Simulation summary

Task: estimate the r2SCAN+rVV10 result for CdLiI3 in R3m, #160.
Answer: density 4.85 g/cm³, energy above competing phases 45 meV/atom and cohesive energy 2.39 eV/atom

Task: estimate the r2SCAN+rVV10 result for PdLa2BaO5 in P4/mbm, #127.
Answer: density 7.18 g/cm³, energy above competing phases -36 meV/atom and cohesive energy 6.22 eV/atom

Task: estimate the r²SCAN result for Ba4OTe3 in P4/nmm, #129.
Answer: density 5.12 g/cm³, energy above competing phases 7 meV/atom and cohesive energy 4.52 eV/atom

Q: What does r2SCAN+rVV10 give for RhTeCl in P2/m (no spin)?
A: The density is 6.31 g/cm³, the cohesive energy is 3.64 eV/atom and the states at Fermi level is 0.811 per eV per atom.

Q: What does r²SCAN give for Li7N2Cl in C2/m, #12?
A: The density is 1.64 g/cm³, the energy above competing phases is 51 meV/atom and the cohesive energy is 2.92 eV/atom.

Task: estimate the r²SCAN result for CuUAs2 in P4/nmm, #129.
Answer: density 9.87 g/cm³ and cohesive energy 4.45 eV/atom
Experiment gives CuUAs2 (P4/nmm) a density of 10.04 g/cm³ (tetragonal).

Q: What does r²SCAN give for FeBa2O4 in C2/m, #12?
A: The density is 5.80 g/cm³ and the cohesive energy is 5.21 eV/atom.

Q: What does r2SCAN+rVV10 give for Zn2Mn2RbAs3 in P-4m2, #115?
A: The density is 5.18 g/cm³, the energy above competing phases is -6 meV/atom and the cohesive energy is 3.01 eV/atom.

Task: estimate the r²SCAN result for RbCsO in P21/m, #11.
Answer: density 4.53 g/cm³ and energy above competing phases 24 meV/atom

Q: What does r2SCAN+rVV10 give for K2SbI6 in P21/c?
A: The density is 4.36 g/cm³, the energy above competing phases is 35 meV/atom, the cohesive energy is 2.38 eV/atom and the states at Fermi level is 0.69 per eV per atom.

Task: estimate the r2SCAN+D4 result for WSb2O6 in P21/c, #14.
Answer: density 6.98 g/cm³ and energy above competing phases 11 meV/atom
In the lab, WSb2O6 (tungstibite, P21212) shows a density of 6.9 g/cm³ (single crystal).

Q: What does r2SCAN+U give for MnSbO3 in Pnma, #62?
A: The density is 6.11 g/cm³ and the energy above competing phases is 173 meV/atom.

Task: estimate the r²SCAN result for Nb2ZrEu2O10 in I41/a, #88.
Answer: density 6.59 g/cm³, energy above competing phases 23 meV/atom and cohesive energy 6.67 eV/atom

Task: estimate the r²SCAN result for AcSiO2N in C2, #5.
Answer: density 6.54 g/cm³ and cohesive energy 6.45 eV/atom

Task: estimate the r2SCAN+rVV10 result for La2O2Se in P-3m1.
Answer: density 6.27 g/cm³, energy above competing phases -113 meV/atom and cohesive energy 6.80 eV/atom

Task: estimate the r2SCAN+U result for NaVS2O8 in C2/m, #12.
Answer: density 2.99 g/cm³

Q: What does r2SCAN+rVV10 give for Fe2BrF5 in P4/nbm, #125?
A: The density is 3.80 g/cm³ and the cohesive energy is 4.24 eV/atom.

Q: What does GGA-PBE give for Ir3Y2Si5 in Ibam, #72?
A: The density is 8.88 g/cm³, the energy above competing phases is -37 meV/atom, the cohesive energy is 6.30 eV/atom and the states at Fermi level is 0.37 per eV per atom.

Q: What does r²SCAN give for Ac2RaO4 in I-42d, #122?
A: The density is 9.50 g/cm³, the energy above competing phases is 103 meV/atom and the cohesive energy is 6.03 eV/atom.

Task: estimate the r2SCAN+U result for BaSr3NiO5 in R3m.
Answer: density 5.62 g/cm³ and energy above competing phases 141 meV/atom

Q: What does r2SCAN+rVV10 give for EuCaLi4Si2 in R-3m, #166?
A: The density is 3.19 g/cm³, the energy above competing phases is 15 meV/atom, the cohesive energy is 2.95 eV/atom and the states at Fermi level is 0.12 per eV per atom.

Task: estimate the r²SCAN result for Ca4U2O9 in Cc.
Answer: density 5.83 g/cm³, energy above competing phases 4 meV/atom and cohesive energy 6.46 eV/atom

Task: estimate the r²SCAN result for La2NiNpO6 in P21/c.
Answer: density 7.88 g/cm³, energy above competing phases 135 meV/atom and cohesive energy 6.49 eV/atom

Q: What does r²SCAN give for BaTiO3 (barium titanate) in C2, #5?
A: The density is 5.70 g/cm³, the energy above competing phases is 31 meV/atom and the cohesive energy is 6.43 eV/atom.
In the lab, BaTiO3 (phase not stated) shows a density of 6.017 g/cm³ (annealed commercial powder, X-ray diffraction).